First-principles data

Co8BC3 (space group C2/m), nonmagnetic calculation
functional: optB86b-vdW
DOS within ~0.4 eV of EF: 1.105 states/eV per atom